| crystal | case | theory | remark | result |
|---|---|---|---|---|
| 4H-SiC (P63mc) doped with thallium to 3.0×10²¹ cm⁻³ (6.25% of the silicon sites) | periodically repeated neutral dopants, h site coordinated by 4 C, r2SCAN lattice constants of the pristine host, site symmetry 3m, no SOC | r2SCAN | not checked against measurements; another form is close in energy, and other methods may prefer it; its carriers are neither clearly free nor bound; the conduction band edge is ill-defined | shift on doping of the fourth-lowest level into which the conduction band edge splits (minority spin) 0.740 eV; spectral weight of the fourth-lowest level into which the conduction band edge splits (minority spin) 10 % |
| substitutionally doped 2H-WSe2 (P63/mmc, Cl on Se, site fraction 6.25%, N_Cl = 2.0×10²¹ cm⁻³) | bulk layered host at its undoped r2SCAN+rVV10 lattice constants, regularly spaced neutral dopants, without spin-orbit effects | r2SCAN on r2SCAN+rVV10 geometries | not checked against measurements | doping-induced energy shift of the fourth-lowest CBM-derived level 0.207 eV; relative spectral weight of the fourth-lowest level of the split CB edge 9 % |
| InAlP2 in the P-4m2 structure with 12.5% C occupancy of the Al sublattice (1.4×10²¹ cm⁻³) | chemically ordered alloy, neutral supercell dopants, host r2SCAN lattice constants, m site symmetry, SOC neglected | r2SCAN | not checked against measurements; another form is close in energy, and other methods may prefer it; the conduction band edge is ill-defined | shift on doping of the fourth-lowest level into which the conduction band edge splits (minority spin) 0.221 eV; spectral weight of the fourth-lowest level into which the conduction band edge splits (minority spin) 8 %; shift on doping of the fifth-lowest level into which the conduction band edge splits (minority spin) 0.419 eV; spectral weight of the fifth-lowest level into which the conduction band edge splits (minority spin) 14 % |
| F-43m 3C-SiC with V impurities filling 3.12% of the C sites (N_V = 1.5×10²¹ cm⁻³) | periodically repeated neutral impurity with 3m point symmetry, at the pure host's r2SCAN lattice constants, SOC not included | HSE06 on r2SCAN geometries | not checked against measurements; the conduction band edge is ill-defined | shift on doping of the fourth-lowest level into which the conduction band edge splits (majority spin) 0.708 eV; spectral weight of the fourth-lowest level into which the conduction band edge splits (majority spin) 17 % |